Computed values

With r²SCAN0, we obtain for monoclinic Cs$_2$SiS$_4$ (C2/m, No. 12) a computed band-gap energy of 4.76 eV. With r2SCAN, we obtain for orthorhombic ordered Zn$_{0.5}$Hg$_{0.5}$S$_{0.5}$Se$_{0.5}$ (Pmm2, No. 25) ((001)-plane biaxial strain: +1.5%) a computed band-gap energy of 0.53 eV.